Computed values

Q: What does B2GP-PLYP-D3(BJ)//ωB97X-D3(BJ) give for the gas-phase dissociative ionization e⁻ + GeCl(NMe2) → Ge(NMe2)⁺ + Cl + 2 e⁻ (remark: not checked against measurements)?
A: The minimum energy thermochemically required for the reaction at 0 K is 10.57 eV.

Q: What does ωB97M(2)//PBE0-D3(BJ) give for the gas-phase reaction NiI2 → NiI + I (remark: not checked against measurements; spin-orbit coupling is treated only roughly)?
A: The enthalpy of reaction at 298 K is 221.6 kJ/mol.

Task: estimate the PBE0-D3(BJ)//ωB97X-D3(BJ) result for the gas-phase reaction Al(CH3)3 + Si(OCH3)(OSiH3)3 → Al(CH3O)(CH3)2 + Si(CH3)(OSiH3)3 (second reactant: a molecular model of a methoxy group; surface modeled: silica) (remark: not checked against measurements).
Answer: enthalpy of the singlet transition state relative to the separated reactants at 298 K 9.2 kJ/mol

Q: What does rev-vdW-DF2//r2SCAN+rVV10 give for the reaction O-H* + Ru(EtCp)2 → O-Ru(EtCp)* + EtCpH (Ru(EtCp)2 = bis(ethylcyclopentadienyl)ruthenium) at a full inhibitor layer of aniline (bound by aniline + OH* → C6H6N* + H2O; 3.9 per nm²), less one molecule per cell, on a-Ta$_{2}$O$_{5}$ with a surface OH coverage of 4.7 per nm² (1.27 nm² cell) (remark: not checked against measurements; one patch of a glass that a learned potential made; the slab has a lower form)?
A: The ΔE$_{rxn}$ (separated reactants → adsorbed products) is 0.40 eV and the energy of the separated products relative to the separated reactants is 2.12 eV.